Formula; Case; Theory; Remark; Result
Mn at the Σ7 twist grain boundary on the (111) plane of fcc Cu; 1.16 nm² per solute atom; DFT-PBEsol; only its sign in r2SCAN was checked against measurements; Rice-Wang change in the work of separation per solute atom (negative if embrittling) (solute at its most stable site on either fracture surface) 0.08 eV
Al at the Σ9 (114)[1-10] symmetric tilt grain boundary in bcc Mo; one solute atom per 0.84 nm²; DFT-r2SCAN; only its sign was checked against measurements; "Rice-Wang change in the work of separation per solute atom (negative if embrittling) (solute at its most stable site on either fracture surface) -0.78 eV; change in the work of separation per area (solute at its most stable site on either fracture surface) -0.15 J/m²"